Compound	System	Method	Result
wurtzite BeO	vacancy–B complex (VO–BBe), charge state +1, C_3v symmetry	PBEsol at r²SCAN's lattice	mean distance from B to 3 O neighbours (for the defect's B) 1.524 Å
periclase (MgO)	B–B complex (BMg–BMg), C_i configuration in charge state +2	HSE06 at r²SCAN's lattice	mean distance from B to 3 O neighbours (for the other of the defect's two B) 1.399 Å; mean distance from B to 3 O neighbours (for one of the defect's two B) 1.398 Å